First-principles data

We ran r2SCAN meta-GGA on the recoil ejection of ZrCl from the surface of (-111) facet of monoclinic ZrO2, bare before replacement of O by 2 Cl at 3.0 nm⁻² (Zr at z_top − 2.35 Å (z_top = highest atom), ZrCl kicked as one unit along the outward normal with its shared ligands, bonded to the surface via 4 Zr-O, 1 Zr-Cl and 1 Cl-Zr, A = 1.33 nm², T = 0 K) (remark: not checked against measurements) and found that its unrelaxed binding energy of ZrCl (cost of removal as a neutral unit, all atoms fixed) is 18.77 eV.